a-SiO2 with a surface OH coverage of 4.1 per nm², full inhibitor layer of pivalic acid (bound by tBuCOOH + OH* → C5H9O2* + H2O), 1.45 nm² cell, 2.8 molecules per nm² by r2SCAN+rVV10 (remark: one patch of a glass that a learned potential made; the slab has a lower form) -> ⟨d(O–Si)⟩ for bonds to the surface 1.65 Å, mean Q_Bader of a molecule's largest adsorbed fragment -0.83 e, change in the cell's dipole moment from the uninhibited surface (positive if its positive end points outward) 0.72 e Å
hydroxylated α-Al2O3(0001) (15.3 bridging OH per nm²) with adsorbed SiH3(NiPr2), coverage 0.73 per nm², intact by RPBE-D3//r2SCAN+rVV10 (remark: not checked against measurements) -> adsorption energy (negative if bound) -0.73 eV
acid dissociation [PbF2(H2O)] ⇌ [PbF2(OH)]⁻ + H⁺ in water by PBE0-D3(BJ)/SMD//B3LYP-D4 with 12 explicit outer waters (remark: the same calculation in ωB97M-V/SMD missed its lab check; the method's mean absolute error on like measurements is 2.2 log units) -> pKa (25 °C) 7.7
a single Co adatom on Cu(100) under 1.5% of biaxial compression by DFT (PBEsol) (remark: the same calculation in r2SCAN+rVV10 missed its lab check on metal adatoms) -> energy change on adsorbing an isolated atom on the surface (negative if bound) -3.692 eV
monoclinic (P21/c) Hf0.5Zr0.5O2 with La on 6.25% of cation sites and F on 3.12% of anion sites, stress-free, one quasi-random Hf15Zr15La2O62F2 cell by hybrid DFT (HSE06) (remark: not checked against measurements) -> pseudocubic lattice parameter, shortest axis 5.195 Å, intermediate axis length of the pseudocubic unit cell 5.209 Å, longest cell edge in the pseudocubic setting 5.363 Å
InP (indium phosphide), Sb substituting for P, neutral by HSE06 (partly with r2SCAN force constants) + T-matrix and Boltzmann transport (remark: the same calculation in r2SCAN missed its lab check) -> lattice thermal conductivity at 300 K for a defect concentration of 1 × 10¹⁷ cm⁻³ 71.3 W m⁻¹ K⁻¹, phononic thermal conductivity at 300 K with 1 × 10¹⁸ defects per cubic centimeter 68.2 W m⁻¹ K⁻¹, lattice thermal conductivity (LTC) with 1 × 10^19 defects/cm^3 at T = 300 K 53.7 W m⁻¹ K⁻¹, lattice thermal conductivity (LTC) with 1 × 10^20 defects/cm^3 at T = 300 K 31.6 W m⁻¹ K⁻¹, κ_lat(300 K) at a defect concentration of 1×10²¹ cm⁻³ 15.1 W m⁻¹ K⁻¹
gas-phase reaction Pt(MeCp)(CH3)3 → Pt(CH3)3 + MeCp by ωB97M-V//PBE0-D3(BJ) (remark: not checked against measurements) -> molar reaction enthalpy at 298 K 304.3 kJ mol⁻¹
amorphous Si3N4 with 4.3 NH2 and 4.3 NH per 100 Å² of surface, reaction [C6H4N3]* + HfCl4 → Cl* + [C6H4N3]HfCl3 at a full inhibitor layer of benzotriazole (bound by benzotriazole + NH2* → C6H4N3* + NH3; 3.4 per nm²), 1.16 nm² cell, gas at 10 Pa by transition-state theory on rev-vdW-DF2//r2SCAN+rVV10 (remark: not checked against measurements; its edge-sharing tetrahedra may be unusually reactive; one patch of a glass that a learned potential made; the slab has a lower form; with estimated vibrations) -> Arrhenius activation energy for reaction from the adsorbed state (250 °C) 1.82 eV, base-10 logarithm of the unimolecular rate constant from the adsorbed state in s⁻¹ at 250 °C -6.8, log10 of the back-reaction rate constant in s⁻¹ at 250 °C -0.8, log10 of the reaction probability at 250 °C -19.4
V_O–2H complex near the a-SiO2/a-InGaZnO4 interface in model 2, 0.4 Å into the amorphous SiO2 from interface 1 by TASK (remark: one site in one model; includes a wider rearrangement of the stack; the same calculation in HSE06 missed its lab check) -> defect level (+2/0) above E_V of a-InGaZnO4 1.91 eV
Al (aluminum) (Fm-3m, cubic), suspended 1.58 nm diameter [111]-oriented nanowire, 85 atoms per repeat, 300 K, current along the wire by DFT (r2SCAN) (remark: not checked against measurements) -> ballistic conductance G_b with E_F shifted by -0.2 eV 22.2 G₀, ballistic conductance G_b with E_F shifted by -0.1 eV 21.0 G₀, ballistic conductance G_b with E_F shifted by +0.1 eV 16.1 G₀, ballistic conductance G_b with E_F shifted by +0.2 eV 18.1 G₀
clean Ge-terminated Si(001)-(2×1), reaction PH3(g) → PH2* + H* (dissociative adsorption) at the two atoms of one dimer (bare Ge and bare Ge), 2.36 nm² cell by transition-state theory on HSE06-D3(BJ)//r2SCAN+rVV10 (remark: r2SCAN+rVV10 missed its lab check on barriers) -> log10 r (r in s⁻¹ per free site), from the gas phase at 1 Torr and 400 °C 3.3, log10 r (r in s⁻¹ per free site), from the gas phase at 1 Torr and 600 °C 3.1, log10 r (r in s⁻¹ per free site), from the gas phase at 1 Torr and 800 °C 3.0, log10 r (r in s⁻¹ per free site), from the gas phase at 1 Torr and 1000 °C 3.0, log10 of the rate constant in s⁻¹ from the adsorbed state at 400 °C 5.3, log10 of the rate constant in s⁻¹ from the adsorbed state at 600 °C 6.9
isolated neutral Co–Ta diatomic system, lowest electronic state found, head-on collision, by centre-of-mass energy by scalar-relativistic r2SCAN (remark: not checked against measurements; r2SCAN's free Co atom has a configuration that isn't the lowest in CCSD(T); lacks spin-orbit coupling, which matters here) -> distance of closest approach r_0 at E = 1 eV 1.586 Å, distance of closest approach r_0 at E = 3 eV 1.529 Å, distance of closest approach r_0 at E = 10 eV 1.409 Å, distance of closest approach r_0 at E = 30 eV 1.250 Å, distance of closest approach r_0 at E = 100 eV 1.039 Å